Computed values

O_i near the SiO$_{2}$/Si$_{0.5}$Ge$_{0.5}$(001) interface, Si$_{0.5}$Ge$_{0.5}$ coherently strained to Si, 0.1 Å into the Si0.5Ge0.5 from interface 1, bonded to 2 Si at charge 0, bonded to 2 Si at charge -2; r²SCAN (remark: one site in one model; one charge is only metastable; its rebonding leaves an atom further out short of a bond; the same calculation in HSE06 missed its lab check); thermodynamic charge transition level ε(0/-1) referenced to the Si$_{0.5}$Ge$_{0.5}$ valence band maximum: 2.78 eV; thermodynamic charge transition level ε(0/-2) referenced to the Si$_{0.5}$Ge$_{0.5}$ valence band maximum: 1.50 eV